First-principles data

| Crystal | Space group | System | Theory | Relative contribution of zinc s orbitals to the Fermi-level density of states of an unsupported layer [%] | Zn-d fraction of N(EF) for the isolated layer [%] |
|---|---|---|---|---|---|
| ZnIn2TeS3 | No. 156 | orbitals: In S Te Zn | r²SCAN+rVV10 | 0.00 | 1 |